First-principles data

1. a-InGaZnO4 (cooling rate 270 K/ps), O atom (bonded to 1 In and 2 Ga at 1.89 to 2.14 Å), defect-free, quenched sample 6: r2SCAN with semicore states (remark: such values missed their lab check; a learned potential made the glass) ¹⁷O C_Q 5.36 MHz